Calculated properties

EuMnSbH (P4/nmm) was studied in r2SCAN meta-GGA, where its volume per atom equals 20.1 Å^3/atom.